Simulation summary

Crystal  Theory  Remark  Result
YPt2 on SiGe(110)  r2SCAN  -  interface energy 0.14 J/m²
3C-SiC(001) covered by RhSi  r2SCAN with HSE06 band edges  this method failed its lab check  n-type Schottky barrier height 0.41 eV; p-type Schottky barrier height 1.82 eV
crystalline HfNbN2 on amorphous ZrO2  r2SCAN  a learned potential made the glass  vacuum work function of the separated metal slab 2.593 eV; work of adhesion W<sub>ad</sub> for rigid separation 2.635 J/m²
hexagonal HfB<sub>2</sub>(11-20) contact to monoclinic Pb<sub>2</sub>O<sub>3</sub>(10-2)  r2SCAN+rVV10 with HSE06 band edges  this method failed a lab check: a barrier's change between two metals on one substrate  n-type Schottky barrier height 0.21 eV; p-type Schottky barrier height 1.78 eV